| formula | symmetry | system | method | remark | result |
|---|---|---|---|---|---|
| Cu2NiAlTe4 | I-42m | - | PET-OMat-S (machine-learned potential) | - | volume 26.1 Å³/atom |
| HfZr2Se4 | P1 | - | r2SCAN | - | density of states within about 0.4 eV of the Fermi level 0.482 states/eV per atom; energy of mixing from Zr3Se4 and Hf3Se4 in the C2/m structure -4.271 meV/atom |
| IrCoCu2Al6 | P3m1 | Mn_{Ir}, on 1 of 4 sublattice sites | r2SCAN | - | lattice constant a 4.080 Å; lattice constant c 10.04 Å; mean distance from the doped site to its 11 nearest neighbours 2.553 Å; change in volume per atom -0.727 % |
| Pt2PdGe | Fmmm | Sn_{Ge}, on 1 of 8 sublattice sites | r2SCAN | - | density of states within about 0.4 eV of the Fermi level 0.317 states/eV per atom |
| LaAu2 | Imma | (110) slab, 5.9 Å slab | r2SCAN | - | surface energy 1.04 J/m2 |
| ordered In0.5Al0.375Ga0.125S0.75Se0.25 | - | nanosheet | r2SCAN | doubtful | electron affinity 4.05 eV |
| Mo12IrNiAl2 | Pmm2 | Vac_{Al} (q = 0) (site 1 of 2), simulation box of 32 atoms | HISS | doubtful: the average over energy may be far from the value at the Fermi level itself, and can even change the other way | density of states within about 0.4 eV of the Fermi level 0.628 states/eV per atom |
| Sc5SeS5 | P-1 | (010) slab, 10.9 Å slab | r²SCAN+SOC | doubtful: it includes the strain energy of another functional's geometry | surface energy 1.54 J/m2 |
| BaAs2Te2Se6 | P-1 | neutral Se vacancy (next to 2 As), 33-atom cell, from the pure elements | rev-vdW-DF2 | doubtful: it includes the strain energy of another functional's geometry | defect formation energy 1.09 eV |
| BaIrGe | P213 | (001) slab, 6.7 Å slab | HSE06 | - | ionization energy 2.83 eV |
| α-Ti2O3 | - | Sn_{Ti}, on 1 of 16 sublattice sites | HSE06 | - | density of states within about 0.4 eV of the Fermi level 0.168 states/eV per atom |
| RuSbP | Pmn21 | (110) slab, 10.6 Å slab | SevenNet-0 (machine-learned potential) | - | surface energy 0.53 J/m2 |
| ordered Mg0.5Cd0.5IrRhAl | P-4m2 | - | LAK | doubtful: it includes the strain energy of another functional's geometry | energy of mixing from MgIrRhAl and CdIrRhAl in the F-43m structure 5.733 meV/atom |
| ordered CoGa0.5Al0.5 | - | slab model of the (110) surface, approximately 8 Å thick, with Hf on the outermost Al sites | SG4 | - | density of states within about 0.2 eV of the Fermi level 0.576 states/eV per atom |
| ScTi2Pt9 | P4/mmm | B_{i} (q = 0), simulation box of 24 atoms | BEEF-vdW | - | density of states within about 0.4 eV of the Fermi level 0.839 states/eV per atom |
| Y8InSn5 | I-4 | - | r2SCAN | - | density of states within about 0.4 eV of the Fermi level 0.475 states/eV per atom |
| Sr2Pt6BP | R-3m | P_{i} (q = 0), simulation box of 30 atoms | PBEsol | - | density of states within about 0.4 eV of the Fermi level 0.368 states/eV per atom |
| ordered PbS0.2Se0.6Te0.2 | Cm | (010) slab, 8.7 Å slab | HSE06 | - | mean distance to the nearest neighbour 2.827 Å; distance between the film's outermost nuclei 7.064 Å; shortest distance between two atoms 2.718 Å |
| IrCoNi2Al4 | I4mm | (100) slab, 10.0 Å slab | r2SCAN | - | mean distance to the nearest neighbour 2.443 Å; distance between the film's outermost nuclei 8.312 Å; shortest distance between two atoms 2.374 Å |
| Pt2Pd9Ag | P4/mmm | Ag_{Pd} (q = 0) (site 4 of 4), simulation box of 24 atoms | PBEsol | - | density of states within about 0.4 eV of the Fermi level 1.417 states/eV per atom |
| KB3S5 | P1 | Te_{S} (site 2 of 5), on 1 of 20 sublattice sites | DD-RSH-CAM | - | calculated widest gap near the Fermi level 3.793 eV; calculated gap between filled and empty levels 3.793 eV |
| ScGaAlN3 | P63mc | Vac_{Al} (q = 0), simulation box of 36 atoms | PBEsol | doubtful: the moment doesn't fit the electron count, so bands are partly filled on this k-mesh | net spin moment of the cell 2.837 μB; largest spin moment on one atom 0.478 μB |
| Pb4SnSSe4 | R3m | (11-20) surface, 6.4 Å film | PET-MAD-S 1.6 (machine-learned potential) | - | surface energy 0.48 J/m2 |
| Sc4S3 | Cmmm | Br substituting for S (site 1 of 2), 1 in 12 | HSE06 | - | density of states within about 0.4 eV of the Fermi level 0.449 states/eV per atom |
| WC-type NbN | P-6m2 | Mo_{Nb}, on 1 of 18 sublattice sites | HSE06 | - | substitution energy 1.59 eV |
| CrIr4Rh2Pd | P-4m2 | - | r2SCAN | - | volume 14.0 Å³/atom |
| Zr4AuGa | P4/mcc | neutral Ga vacancy, 24-atom cell, from the pure elements | r²SCAN+D3(BJ)-ATM | doubtful: it includes the strain energy of another functional's geometry | defect formation energy 2.93 eV |
| D024 ZrPt3 | P63/mmc | Hf_{Zr} (site 2 of 2), on 1 of 8 sublattice sites | PBEsol | - | substitution energy -0.13 eV |
| Nb4InC2Bi | P-6m2 | (11-20) slab, 8.1 Å slab | r2SCAN | - | density of states within about 0.2 eV of the Fermi level 0.579 states/eV per atom |
| Ti4RuIr7Al4 | C2/m | closely spaced dopants | r2SCAN | - | density of states within about 0.4 eV of the Fermi level 0.275 states/eV per atom; interaction energy of the pair (negative for attraction) 0.048 eV |
| SbSe2 | - | Bi substituting for Se (3-fold site) in a sheet, 1 in 48 | r2SCAN | doubtful | ionization energy 5.06 eV |
| NaAg2PS4 | I-42m | - | PBEsol | - | calculated widest gap near the Fermi level 1.517 eV; calculated gap between filled and empty levels 1.517 eV |